Calculated properties

r²SCAN + a Boltzmann size-effect model predicts that YCo2B2 in I4/mmm ((110) top surface, current in that plane and perpendicular to [1-10], single crystal with fully diffuse surfaces) (remark: not checked against measurements; its bulk resistivity comes from a calculation that missed its lab check) has a resistivity of a 5 nm wide square wire at 295 K of 28.2 μΩ cm, a resistivity of a 10 nm wide square wire at 295 K of 19.2 μΩ cm and a resistivity of a 20 nm wide square wire at 295 K of 14.3 μΩ cm. r²SCAN + a Boltzmann size-effect model predicts that SrAu5 in P6/mmm ((10-11) top surface, current in that plane and perpendicular to [-12-10], single crystal with fully diffuse surfaces) (remark: not checked against measurements; its bulk resistivity comes from a calculation that missed its lab check) has a resistivity of a 5 nm wide square wire at 295 K of 46.6 μΩ cm, a resistivity of a 10 nm wide square wire at 295 K of 30.6 μΩ cm and a resistivity of a 20 nm wide square wire at 295 K of 22.9 μΩ cm. PBEsol + a Boltzmann size-effect model gives Ta3AlC2 MAX phase (averaged over orientations, single crystal with fully diffuse surfaces) (remark: not checked against measurements; its bulk resistivity comes from a calculation that missed its lab check) a resistivity of a 5 nm wide square wire at 295 K of 162 μΩ cm, a resistivity of a 10 nm wide square wire at 295 K of 94.5 μΩ cm, a resistivity of a 20 nm wide square wire at 295 K of 59.7 μΩ cm and a resistivity of a 50 nm wide square wire at 295 K of 38.3 μΩ cm. r²SCAN + a Boltzmann size-effect model gives ThCr2Si2-type ScCo2Si2 ((100) top surface, current in that plane and perpendicular to [010], single crystal with fully diffuse surfaces) (remark: not checked against measurements; its bulk resistivity comes from a calculation that missed its lab check) a resistivity of a 5 nm wide square wire at 295 K of 25.2 μΩ cm, a resistivity of a 10 nm wide square wire at 295 K of 17.0 μΩ cm and a resistivity of a 20 nm wide square wire at 295 K of 12.9 μΩ cm. r²SCAN + a Boltzmann size-effect model predicts that CaZn5 in P6/mmm ((10-11) top surface, current in that plane and perpendicular to [-12-10], single crystal with fully diffuse surfaces) (remark: not checked against measurements; its bulk resistivity comes from a calculation that missed its lab check) has a resistivity of a 5 nm wide square wire at 295 K of 42.8 μΩ cm, a resistivity of a 10 nm wide square wire at 295 K of 26.9 μΩ cm and a resistivity of a 20 nm wide square wire at 295 K of 19.0 μΩ cm. r²SCAN + a Boltzmann size-effect model gives 6R-CaSi2 in R-3m ((10-10) top surface, current in that plane and perpendicular to [-12-10], single crystal with fully diffuse surfaces) (remark: not checked against measurements; its bulk resistivity comes from a calculation that missed its lab check) a resistivity of a 5 nm wide square wire at 295 K of 83.9 μΩ cm, a resistivity of a 10 nm wide square wire at 295 K of 57.6 μΩ cm and a resistivity of a 20 nm wide square wire at 295 K of 43.2 μΩ cm. r²SCAN + a Boltzmann size-effect model predicts that Ni2Ga3 in P-3m1 ((10-10) top surface, current along [-12-10], single crystal with fully diffuse surfaces) (remark: not checked against measurements; its bulk resistivity comes from a calculation that missed its lab check) has a resistivity of a 5 nm wide square wire at 295 K of 28.4 μΩ cm, a resistivity of a 10 nm wide square wire at 295 K of 17.2 μΩ cm and a resistivity of a 20 nm wide square wire at 295 K of 11.5 μΩ cm. r²SCAN + a Boltzmann size-effect model gives Heusler AgAuZn2 ((001) top surface, current along [110], single crystal with fully diffuse surfaces) (remark: not checked against measurements; its bulk resistivity comes from a calculation that missed its lab check) a resistivity of a 5 nm wide square wire at 295 K of 24.6 μΩ cm, a resistivity of a 10 nm wide square wire at 295 K of 15.3 μΩ cm and a resistivity of a 20 nm wide square wire at 295 K of 10.7 μΩ cm. r²SCAN + a Boltzmann size-effect model gives CrB-type VB in Cmcm ((011) top surface, current in that plane and perpendicular to [100], single crystal with fully diffuse surfaces) (remark: not checked against measurements; its bulk resistivity comes from a calculation that missed its lab check) a resistivity of a 5 nm wide square wire at 295 K of 29.6 μΩ cm, a resistivity of a 10 nm wide square wire at 295 K of 19.2 μΩ cm and a resistivity of a 20 nm wide square wire at 295 K of 13.8 μΩ cm. r²SCAN + a Boltzmann size-effect model gives C15 Al2Ca in Fd-3m ((001) top surface, current in that plane and perpendicular to [110], single crystal with fully diffuse surfaces) (remark: not checked against measurements; its bulk resistivity comes from a calculation that missed its lab check) a resistivity of a 5 nm wide square wire at 295 K of 25.6 μΩ cm, a resistivity of a 10 nm wide square wire at 295 K of 18.5 μΩ cm and a resistivity of a 20 nm wide square wire at 295 K of 14.4 μΩ cm. r²SCAN + a Boltzmann size-effect model gives Heusler LiAg2In in Fm-3m ((001) top surface, current in that plane and perpendicular to [110], single crystal with fully diffuse surfaces) (remark: not checked against measurements; its bulk resistivity comes from a calculation that missed its lab check) a resistivity of a 5 nm wide square wire at 295 K of 27.3 μΩ cm, a resistivity of a 10 nm wide square wire at 295 K of 17.1 μΩ cm and a resistivity of a 20 nm wide square wire at 295 K of 11.9 μΩ cm. r²SCAN + a Boltzmann size-effect model predicts that Li2IrIn in F-43m ((001) top surface, current in that plane and perpendicular to [110], single crystal with fully diffuse surfaces) (remark: not checked against measurements; its bulk resistivity comes from a calculation that missed its lab check) has a resistivity of a 5 nm wide square wire at 295 K of 28.3 μΩ cm, a resistivity of a 10 nm wide square wire at 295 K of 18.2 μΩ cm and a resistivity of a 20 nm wide square wire at 295 K of 12.8 μΩ cm. r²SCAN + a Boltzmann size-effect model gives Zr4Al3 in P6/mmm ((0001) top surface, current along [11-20], single crystal with fully diffuse surfaces) (remark: not checked against measurements; its bulk resistivity comes from a calculation that missed its lab check) a resistivity of a 5 nm wide square wire at 295 K of 67.6 μΩ cm, a resistivity of a 10 nm wide square wire at 295 K of 48.4 μΩ cm and a resistivity of a 20 nm wide square wire at 295 K of 38.7 μΩ cm. r²SCAN + a Boltzmann size-effect model predicts that MnP-type NiSi ((101) top surface, current in that plane and perpendicular to [010], single crystal with fully diffuse surfaces) (remark: not checked against measurements; its bulk resistivity comes from a calculation that missed its lab check) has a resistivity of a 5 nm wide square wire at 295 K of 40.0 μΩ cm, a resistivity of a 10 nm wide square wire at 295 K of 24.2 μΩ cm and a resistivity of a 20 nm wide square wire at 295 K of 16.2 μΩ cm. RPBE + a Boltzmann size-effect model gives Cd3In in Pm-3m (averaged over orientations, single crystal with fully diffuse surfaces) (remark: not checked against measurements; its bulk resistivity comes from a calculation that missed its lab check; the lattice has imaginary phonons at 295 K in one or more functionals) a resistivity of a 5 nm wide square wire at 295 K of 32.7 μΩ cm, a resistivity of a 10 nm wide square wire at 295 K of 23.1 μΩ cm, a resistivity of a 20 nm wide square wire at 295 K of 18.4 μΩ cm and a resistivity of a 50 nm wide square wire at 295 K of 15.8 μΩ cm. r²SCAN + a Boltzmann size-effect model predicts that HfIr3 in Pm-3m ((110) top surface, current in that plane and perpendicular to [001], single crystal with fully diffuse surfaces) (remark: not checked against measurements; its bulk resistivity comes from a calculation that missed its lab check) has a resistivity of a 5 nm wide square wire at 295 K of 27.7 μΩ cm, a resistivity of a 10 nm wide square wire at 295 K of 19.2 μΩ cm and a resistivity of a 20 nm wide square wire at 295 K of 14.8 μΩ cm. r²SCAN + a Boltzmann size-effect model predicts that antifluorite Ir2P (averaged over orientations, single crystal with fully diffuse surfaces) (remark: not checked against measurements; its bulk resistivity comes from a calculation that missed its lab check; the lattice has imaginary phonons at 295 K in one or more functionals) has a resistivity of a 5 nm wide square wire at 295 K of 21.9 μΩ cm, a resistivity of a 10 nm wide square wire at 295 K of 12.9 μΩ cm, a resistivity of a 20 nm wide square wire at 295 K of 8.26 μΩ cm and a resistivity of a 50 nm wide square wire at 295 K of 5.46 μΩ cm. r²SCAN + a Boltzmann size-effect model predicts that α-ThSi2-type LaSi2 ((111) top surface, current in that plane and perpendicular to [1-10], single crystal with fully diffuse surfaces) (remark: not checked against measurements; its bulk resistivity comes from a calculation that missed its lab check) has a resistivity of a 5 nm wide square wire at 295 K of 57.4 μΩ cm, a resistivity of a 10 nm wide square wire at 295 K of 39.9 μΩ cm and a resistivity of a 20 nm wide square wire at 295 K of 31.4 μΩ cm. r²SCAN + a Boltzmann size-effect model predicts that Cu2HfIn in Fm-3m ((111) top surface, current along [10-1], single crystal with fully diffuse surfaces) (remark: not checked against measurements; its bulk resistivity comes from a calculation that missed its lab check) has a resistivity of a 5 nm wide square wire at 295 K of 41.2 μΩ cm, a resistivity of a 10 nm wide square wire at 295 K of 26.3 μΩ cm and a resistivity of a 20 nm wide square wire at 295 K of 19.1 μΩ cm. RPBE + a Boltzmann size-effect model predicts that Nb2B3 in Cmcm (averaged over orientations, single crystal with fully diffuse surfaces) (remark: not checked against measurements; its bulk resistivity comes from a calculation that missed its lab check) has a resistivity of a 5 nm wide square wire at 295 K of 35.7 μΩ cm, a resistivity of a 10 nm wide square wire at 295 K of 24.1 μΩ cm, a resistivity of a 20 nm wide square wire at 295 K of 18.2 μΩ cm and a resistivity of a 50 nm wide square wire at 295 K of 14.8 μΩ cm. RPBE + a Boltzmann size-effect model gives hcp Mg (averaged over orientations, single crystal with fully diffuse surfaces) (remark: not checked against measurements) a resistivity of a 5 nm wide square wire at 295 K of 22.9 μΩ cm, a resistivity of a 10 nm wide square wire at 295 K of 13.6 μΩ cm, a resistivity of a 20 nm wide square wire at 295 K of 8.79 μΩ cm and a resistivity of a 50 nm wide square wire at 295 K of 5.85 μΩ cm. PBEsol + a Boltzmann size-effect model gives CsCl-type ScPd (averaged over orientations, single crystal with fully diffuse surfaces) (remark: not checked against measurements; its bulk resistivity comes from a calculation that missed its lab check) a resistivity of a 5 nm wide square wire at 295 K of 27.3 μΩ cm, a resistivity of a 10 nm wide square wire at 295 K of 19.1 μΩ cm, a resistivity of a 20 nm wide square wire at 295 K of 15.1 μΩ cm and a resistivity of a 50 nm wide square wire at 295 K of 12.9 μΩ cm. r²SCAN + a Boltzmann size-effect model predicts that L12 Al3Sc in Pm-3m ((110) top surface, current along [001], single crystal with fully diffuse surfaces) (remark: not checked against measurements; its bulk resistivity comes from a calculation that missed its lab check) has a resistivity of a 5 nm wide square wire at 295 K of 38.6 μΩ cm, a resistivity of a 10 nm wide square wire at 295 K of 22.2 μΩ cm and a resistivity of a 20 nm wide square wire at 295 K of 13.9 μΩ cm. r²SCAN + a Boltzmann size-effect model predicts that Rh2Si in Pnma ((001) top surface, current in that plane and perpendicular to [010], single crystal with fully diffuse surfaces) (remark: not checked against measurements; its bulk resistivity comes from a calculation that missed its lab check) has a resistivity of a 5 nm wide square wire at 295 K of 91.1 μΩ cm, a resistivity of a 10 nm wide square wire at 295 K of 75.2 μΩ cm and a resistivity of a 20 nm wide square wire at 295 K of 67.4 μΩ cm.